First-principles data

WMo [Cmmm, #65], -4.5% biaxial strain in (001), no Poisson relaxation | PET-OMat-S (machine-learned potential) | energy difference ΔE with respect to the unstrained lattice: 146.4 meV per atom | direction-averaged in-plane stress σ_ip (positive for tension): -36.98 GPa
Sn3GeSe4 [Cm, #8] | r2SCAN (remark: doubtful: it includes the strain energy of another functional's geometry) | formation energy per atom: -0.34 eV/atom